Simulation summary

Ta4AlGe (I422) by optB88-vdW -> density of states N(E) averaged over approximately E_F ± 0.4 eV 0.630 states/eV per atom
W4NbC5 (Amm2) by PET-OMAD-S (machine-learned potential) -> bulk modulus 342 GPa
MgZn6Te7 (R3m) by DFT (PBEsol) -> ΔH_f -0.45 eV per atom
HgSbOSe (C2) by r2SCAN meta-GGA (remark: doubtful: this method may have relaxed the cell to another structure than the given one) -> average high-frequency dielectric constant 8.465